First-principles data

At the r²SCAN on HSE06 geometries level, a complex of a sulfur atom occupying a carbon lattice site and a boron atom occupying a carbon lattice site in 4H-carborundum (4H polytype, charge 0, spin 1/2, on the hexagonal site of C and the quasi-cubic site of C, about C1 symmetry, nucleus: C with 4 Si at 1.84 to 1.90 Å, 1.84 Å from the atom with the most spin) (remark: probably depends on the cell's size) shows a spin-up minus spin-down electron count in the atom's Voronoi cell of 0.026 electrons.